HISS + transition-state theory with r²SCAN prefactors run on H_i defect in amorphous In-Si-Zn oxide, cation ratio In:Si:Zn = 3:1:2, simulation cell of 145 atoms, sample ID 3 (remark: a learned potential made the glass; the activation energy is too high, to judge by measurements on In-Ga-Zn oxides) finished: log10 defect diffusivity (cm²/s), 100 °C, E_F at conduction band minimum, trapping at q = -1 = -17.7, log10 defect diffusivity (cm²/s), 200 °C, E_F at conduction band minimum, trapping at q = -1 = -14.3, log10 defect diffusivity (cm²/s), 300 °C, E_F at conduction band minimum, trapping at q = -1 = -12.1, log10 defect diffusivity (cm²/s), 400 °C, E_F at conduction band minimum, trapping at q = -1 = -10.6